According to HSE06 on r2SCAN+rVV10 geometries, Gd in place of Hf at the 180° domain wall on (110) in polar orthorhombic (Pca21) Hf0.5Zr0.5O2 (with the tetragonal pattern reversed and the polar layers in register, cations ordered in planes that alternate along c, charge -1, defect at (0, 0, 0) of the non-polar parent's cell, one defect per 74 Å² of wall) (remark: not checked against measurements; uncorrected for its images' field, which can attract the wall) has a defect–domain-wall binding energy (positive = attractive) of 0.053 eV and a defect energy offset between the two domains, magnitude of 0.000 eV.